## 4H-SiC (P6$_3$mc, hexagonal), P-B pair ($\mathrm{P_{C}}$–$\mathrm{B_{C}}$), 4H polytype, charge state 0, at the C site with 4 Si neighbors at 1.89 Å and the C site with 4 Si neighbors at 1.88–1.90 Å
r2SCAN results
average Bader charge of 5 C atoms 4.1 Å from the defect center: -2.73 e
atoms-in-molecules (AIM) charge of one silicon atom 4.5 Å from the defect's center: 2.73 e
atoms-in-molecules (AIM) charge of one carbon atom 4.7 Å from the defect's center: -2.74 e

## C_O with added H near the a-HfO$_2$/a-In$_2$O$_3$ interface, in the amorphous In$_2$O$_3$, 2.3 Å away from interface 1
HSE06 results
remark: one site in one model; one charge is only metastable; a nearby site is lower; a lower state of another sort isn't counted; includes a wider rearrangement of the stack; an unsure charge correction; this method missed its lab check
Fermi level above the amorphous In$_2$O$_3$ VBM at which charge states +5 and +4 have equal formation energy: 4.26 eV

## the first transition state in the aqueous cleavage of the Si-N bond of Si(OSi(OH)3)(OH)2-NHSiH3 (a cluster model of nitride with silica on it) by HF with H3PO4, 3 further explicit waters, etchant at 1 mol/L, its parts already together, associative path; at this point: Si-F forms
ωB97M-V/SMD//B3LYP-D4 results
Si(central)–N(leaving) Wiberg index: 0.52
intrinsic atomic orbital partial charge on the central silicon atom: 1.91 e
intrinsic atomic orbital (IAO) charge of the departing nitrogen: -0.94 e
Si-F WBO (bond being formed): 0.15

## the reaction Ru(acac)3* → Ru(acac)2* + acac* on Ru(10-15) precovered with 5.9 CO per nm², 1.69 nm² cell, acac: acetylacetonate
RPBE//rev-vdW-DF2 results
TS energy shift, covered minus clean surface, gas-referenced: 3.08 eV

## an extra Sb atom in amorphous SiBCN with 8% H, charge -1, mean over cells' lowest sites
r2SCAN results
remark: the glass is a bond-switching model; the guest binds to a flaw of the glass in some cells; charge or spin leaves the guest in some cells; an electronic state is unsure
Sb Bader charge: 0.25 e
N↑ − N↓: 0.0 Bohr magnetons

## β-Si$_3$N$_4$(0001) terminated with 6.0 OH nm⁻² and 6.0 NH nm⁻², ordered monolayer of the aminosilane C11H19NSi (O-H* + R-SiMe2(NMe2) → O-SiMe2R* + HNMe2, R = benzyl), surface density 2 molecules per nm², 1 in each cell
rev-vdW-DF2 results
mean molecule–substrate bond count: 1 per molecule
Si_ads–O_surf bond distance: 1.68 angstrom

## amorphous phase of In-Ga-Zn-O with 3:2:1 cation stoichiometry, Zn atom (bonded to 4 O; 3.05 Å from the defect) at an O vacancy (charge 0; the missing O was bonded to 2 In, 1 Ga and 1 Zn; nearest metals Ga at 1.5 Å, In at 2.1 Å, In at 2.6 Å, Zn at 2.9 Å and Zn at 3.0 Å)
r2SCAN results
remark: such values missed their lab check; a learned potential made the glass
⁶⁷Zn NQCC (C_Q): 30.5 MHz
asymmetry parameter η of the electric field gradient tensor: 0.62

## wurtzite GaN (P63mc), Ge on Ga's site next to Li on Ga's site, charge 0, spin 1/2, about Cs symmetry, nucleus: Ga with 4 N at 1.93 to 1.95 Å, 1.94 Å from the atom with the most spin
r2SCAN on HSE06 geometries results
remark: the isotropic part lacks core polarization; in a test radical the isotropic part was over 25% off the all-electron value
⁶⁹Ga isotropic hyperfine coupling: -96.2 MHz
b(⁶⁹Ga) (axial hf term, A∥ = a + 2b): -0.68 MHz

## amorphous phase of In-Ga-Zn-O with 1:3:2 cation stoichiometry, O atom (bonded to 1 In and 3 Zn; to 1 In and 2 Zn without the defect; 2.97 Å from the defect) at interstitial H (charge -1; as a hydroxyl; nearest metals Ga at 2.4 Å, Ga at 2.7 Å, Ga at 2.7 Å, In at 2.7 Å and In at 2.8 Å)
r2SCAN results
remark: not checked against measurements; a learned potential made the glass; metals trap two of the electrons, and in HSE06 such forms are almost never as stable as charge +1; without the cell's charged background, about 0.2 eV higher per unit of positive charge; with the core hole its sign may differ
initial-state contribution to the O 1s binding energy shift from the average over O atoms in the defect-free film: -0.06 eV
O 1s BE shift (initial state only, same atom, defective minus pristine): -0.15 eV

## polar o-phase of ZrO$_2$ (Pca2₁), (101)-oriented film at -3% biaxial strain, lowest unconstrained polarization-switching path found for 32 formula units
HSE06 on r2SCAN+rVV10 geometries results
remark: not checked against measurements
energy barrier for polarization reversal: 10.9 meV per formula unit

## H$_3$O⁺-mediated Cd–S bond hydrolysis in Cd(OH)(H$_2$O)$_2$–SH (CdS cluster model) in aqueous solution, with 3 extra water molecules treated explicitly, 1 mol L⁻¹ etchant, via hydrolysis
ωB97M-V/C-PCM//B3LYP-D4 results
remark: this method missed its lab check; the metal has fewer neighbors than in many solids, so may react far more easily than its film; the metal may hold too few waters; ωB97M-V's barriers on metals are below measured ones
activation free energy at 25 °C (largest rise from the reactants or any earlier minimum): 52.5 kJ mol⁻¹
log10 of the Eyring rate constant per bond (s⁻¹) at 25 °C and 1 M etchant: 3.6

## single Cs atom on freestanding 1H-WS$_2$ monolayer with two adjacent S vacancies in the top S layer
r2SCAN+rVV10 results
remark: not checked against measurements
activation energy for passing through the sheet from above, starting from the landing site: 13.41 eV
crossing barrier from the lower face to the upper face, with the landed adatom as initial state: 13.06 eV

## Si–N bond cleavage by F⁻ in the silicon nitride cluster model Si(NH$_2$)$_2$(OH)-NH$_2$ in aqueous solution, extra explicit waters: 3, etchant: 1 M, mechanism: associative
ωB97M-V/SMD//B3LYP-D4 results
remark: this method missed its lab check
Gibbs free energy change from the separated reactants to the fourth intermediate (an adduct) at 25 °C: 31.5 kJ mol⁻¹
free energy of intermediate 5 (adduct) at 25 °C with respect to the separated reactants: 31.9 kJ mol⁻¹

## amorphous SiO$_2$ with one OH group per six Si atoms (Si$_{36}$O$_{75}$H$_6$ model), reaction Si-O + H2S → Si-SH + H-O of one molecule with one Si-O bond, at the TS for cleavage of one typical Si–O bond (length 1.59 Å, Si–O–Si angle 172°, Si center bound to 4 O, departing O to 2 Si)
r2SCAN+rVV10 results
remark: the glass is a bond-switching model; the attacked bond doesn't fully break
partial-Hessian imaginary frequency (remaining host atoms fixed): 82 1/cm
Si···O separation of the attacked centre and the leaving atom: 1.81 angstrom
Si–S_mol distance at the attacked Si: 2.50 angstrom
S–H distance (S from the molecule, H the transferred atom): 1.94 angstrom
distance d(O–H) between the leaving and transferred atoms: 1.04 angstrom

## Pca2_1 Hf$_{0.5}$Zr$_{0.5}$O$_2$ (100) slab in vacuum (4 cation layers), P ∥ c, alternating Hf/Zr planes, 2 H$_2$O(ads)/26 Å² on each face
r2SCAN+rVV10 results
remark: not checked against measurements
mean bond distance to the cation for 1-coordinate H$_2$O on the positively polarised face: 2.31 angstrom
mean atoms-in-molecules (AIM) charge of H$_2$O linked to 1 cation on the positively poled face: 0.02 e

## CH$_3$ on Ru/Si-terminated RuSi(110) (CsCl type) with 12.3 F/nm² precoverage, periodic surface cell of 0.97 square nanometres
rev-vdW-DF2 results
remark: the surface itself rearranges; the layer rearranges into a lower form than its reference; an adsorbed state may be short-lived; the layer has a lower arrangement that the search missed; may include a further rebuilding of the surface
d$_{min}$(C–Ru), adsorbate C to surface Ru: 2.19 angstrom
d(C–H) in the adsorbate: 1.09 angstrom

## monoclinic HfO2 (P21/c), C on O's site next to Mg on Hf's site, charge +1, spin 1/2, on the O site with 3 Hf at a mean 2.08 Å, about C1 symmetry, nucleus: Hf with 6 O at 2.03 to 2.23 Å and 1 C at 2.40 Å, 2.4 Å from the atom with the most spin
DD-PBE0 on HSE06 geometries results
remark: the isotropic part lacks core polarization
isotropic hyperfine coupling constant of ¹⁷⁷Hf: 70.2 MHz
¹⁷⁷Hf anisotropic hyperfine parameter b (A∥ = a + 2b): 6.01 MHz

## otherwise clean InAs(110) surface, reaction H2(g) + Cl* → H* + HCl(g) (exchange with a surface group; the molecule's H atom bonds to the surface group's Cl atom, and the rest of the molecule stays on the surface) at a surface In atom, with an H-terminated As neighbour, 1.57 nm² supercell
ωB97M-V//r2SCAN+rVV10 results
remark: not checked against measurements
precursor-state adsorption energy before reaction (negative = bound): -0.14 eV
ΔE$_{rxn}$ from the separated reactants to the separated products: 1.22 eV
reaction energy from separated reactants to adsorbed products, before desorption: 1.04 eV
energy cost of desorbing the gaseous product from the surface: 0.18 eV

## conversion of Ta(CH$_3$O)(NH$_2$)* to Ta(CH$_3$OH)(NH)* on N-terminated ε-TaN(10-11)
harmonic transition-state theory on RPBE//rev-vdW-DF2 results
log10 of the forward rate constant in s⁻¹ at 200 °C: -6.6
log10 of the forward rate constant in s⁻¹ at 300 °C: -3.3
log10 of the forward rate constant in s⁻¹ at 400 °C: -1.0
log10 k$_r$ (s⁻¹) for the reverse reaction at 300 °C: 8.9

## hydrogen-terminated germanium (111) with one Ge-H bond per top-layer atom, etch step (*Ge)Si(OH)3 + HF(g) → *GeH + SiF(OH)3(g) (HF breaking the last Si-Ge back bond), lateral cell size: 1.25 nm²
RPBE//r2SCAN+rVV10 results
remark: not checked against measurements
adsorption energy of the pre-reaction complex (negative if exothermic): -0.25 eV
ΔE (separated reactants → separated products): -1.34 eV
reaction energy from separated reactants to adsorbed products: -1.14 eV
energy required to desorb the volatile reaction product: -0.20 eV

## bare Mo(110) surface, band of the W-F stretch of F bonded to Mo and W (2 modes per cell) at the reacting site after the step WF6 → WF5* + F*, slab model with a cell area of 1.1 nm²
r2SCAN+rVV10 results
remark: such values missed their lab check in r2SCAN+rVV10; the product may have lower forms
intensity-weighted band centre (harmonic): 508 1/cm

## Cl-Si(100) surface (2×1, 1 Cl on each dimer atom), etch step Cl(g) → Cl (on the site's own Si), with the surface's Ge-Si parted (the first reaction of Cl• near the Si-Si back bond of (*Ge)(*Si)SiCl2; once the site has reacted with 1 Cl2; Ge in place of one of the site's Si neighbours), lateral cell size: 1.18 nm²
transition-state theory on RPBE//r2SCAN+rVV10 results
remark: r2SCAN+rVV10 missed its lab check on barriers; another bond may react more easily; includes the strain of a crowded layer; semilocal DFT tends to lower or remove radicals' barriers; without the halogen atom's spin-orbit coupling
log base 10 of the number of barrier crossings per second per open site from the gas at 600 °C and 1 Torr: 3.5

## sphalerite (ZnS), S-site vacancy, total spin moment of 0 μB in the 0 charge state and 1 μB in the -1 charge state
HSE06 results
(0/-) defect level above the top of the valence band: 3.10 eV
(0/-) defect level below the bottom of the conduction band: 0.28 eV

## amorphous In-Ga oxide (In:Ga = 1:2), O atom (bonded to 1 In and 2 Ga; 2.53 Å from the defect) at an O vacancy holding one H (charge +1; as H on metal; the missing O was bonded to 3 Ga; nearest metals Ga at 1.6 Å, Ga at 2.8 Å, Ga at 2.9 Å, In at 3.1 Å and Ga at 3.5 Å)
r2SCAN results
remark: such values missed their lab check; a learned potential made the glass
¹⁷O C_Q: 4.90 MHz
asymmetry parameter η of the electric field gradient tensor: 0.50